{"formula": "bare AlN(10-10)", "case": "surface Al atom (bonded to 3 N, and to C of the adsorbate; 0.1 Å above the adsorbate-free surface's top heavy atom) beside intact adsorbed AlEt3, coverage 1.08 per nm²", "xc": "r²SCAN on r²SCAN+rVV10 geometries", "remark": "partly dissociated, with a bond stretched by over 18%; at best metastable, as a reacted form is lower", "ground-state q_Bader(Al) [e]": 2.39, "Al Bader charge (core-hole state, incl. hole charge) [e]": 2.59}